Simulation summary

| compound | symmetry | case | theory | remark | result |
|---|---|---|---|---|---|
| zinc-blende GaAs | F-43m | C on As's site next to a vacancy of As, in its lowest form at each charge | r2SCAN | - | lowest eigenvalue of the elastic dipole tensor in charge state 0 (positive for lattice expansion) -23.5 eV; intermediate principal elastic dipole component, charge 0 (sign convention: positive = expansive) -14.0 eV; largest eigenvalue of the defect force-dipole tensor at charge 0 (positive when the defect expands the lattice) -10.0 eV |
| gas-phase dissociative electron attachment e⁻ + ZnMe(dmae) → Zn(dmae) + CH3⁻ | - | dmae: 2-dimethylaminoethoxo | B2GP-PLYP-D3(BJ)//ωB97X-D3(BJ) | not checked against measurements | thermochemical reaction threshold ΔE(0 K) 3.17 eV |
| amorphous SiO2 with 4.1 OH per nm², carrying the product of O-H* + Ru(C6H6)(chd) → O-Ru(C6H6)(chd·H)* | - | reaction Ru(C6H6)(chd·H)* + H2 → RuH(C6H6)* + chd·H2, at a gas pressure of 10 Pa, in a 1.45 nm² simulation cell | transition-state theory on ωB97M-V//r2SCAN+rVV10 | not checked against measurements; a lower path may exist; one patch of a glass that a learned potential made; the precursor's own reaction is doubtful; the reference surface relaxed to a lower form; the slab has a lower form | log10 of the net rate per site in s⁻¹ at 150 °C, ignoring competing reactions -9.7; log10 of the net rate per site in s⁻¹ at 250 °C, ignoring competing reactions -6.9; log10 of the net rate per site in s⁻¹ at 350 °C, ignoring competing reactions -5.0; log10 of the net rate per site in s⁻¹ at 450 °C, ignoring competing reactions -3.7 |
| monoclinic InGaZnO4 | P2/m, No. 10 | defect pair of an O interstitial and a H interstitial, Ga and Zn ordered in rows, charge +1, on the O site with 1 Ga at 1.94 Å and 3 In at 2.21 to 2.23 Å, atom: O with 1 H at 0.99 Å, 2 Ga at 2.00 to 2.02 Å, 1 Zn at 2.16 Å and 1 O at 2.57 Å, 1.0 Å from the defect | PBEsol ΔSCF on r2SCAN geometries | such values missed their lab check | O 1s core-level shift relative to the same site in the perfect crystal 2.06 eV; O 1s core-level shift with respect to the site-averaged pristine bulk value 2.33 eV |